Calculated properties

At the r2SCAN meta-GGA level, the Hf2Rh2In(110) surface (P4/mbm) shows a r2SCAN-calculated energy of nondissociative adsorption of CH4 of -0.21 eV.
According to r2SCAN meta-GGA, the Hf2CN(10-14) surface (R-3m) has a r2SCAN-calculated energy of nondissociative adsorption of CH4 of -0.13 eV.